First-principles data

When monoclinic AlZnAgS₃ (space group Cm) is calculated with HSE06, the calculated band gap is 2.5 eV.

We ran r2SCAN on tetragonal KCsH₂I₄ (space group I422) and found that its lowest optical phonon at the zone centre (negative if imaginary) is 18.84 cm⁻¹, its mean electronic relative permittivity is 3.158, its long-wavelength refractive index (mean over directions) is 1.777 and its birefringence (extraordinary less ordinary index) is -0.238.

When cubic AlSe (space group Fm3̄m) is calculated with HSE06+D3(BJ), the formation energy is -0.5 eV per atom.

We ran PET-OMat-S (machine-learned potential) on hexagonal CuPdBa₂P₂ (space group P6̄m2) and found that its formation energy is -0.8 eV per atom.

When SrCuZnGa2 (space group I-4m2) is calculated with PET-OMAD-S (machine-learned potential), the formation energy is -0.3 eV per atom.

We ran PET-OMAD-S (machine-learned potential) on rhombohedral Al₄CuSi (space group R3̄m) and found that its volume is 17 Å³ per atom.

When La4O4TeS (space group Cmmm) is calculated with HSE06, the formation energy is -3.2 eV per atom.

We ran PET-OMAD-S (machine-learned potential) on Nb2MoRh (space group Fm-3m) and found that its longitudinal speed of sound in a polycrystal is 5.507 km/s, its transverse speed of sound in a polycrystal is 2.602 km/s and its elastic Debye temperature is 346.2 K.